{"formula": "LaNiO6Br", "sg": "P312", "xc": "mBEEF", "remark": "not the ground state", "total magnetic moment per atom [μ_B/atom]": 0.22}
{"formula": "Ag2Si3", "sg": "P-3m1", "case": "cell parameters taken from Pt2Si3", "xc": "DFT (PBEsol)", "DOS near E_F (about ±0.2 eV) [states/eV per atom]": 0.369}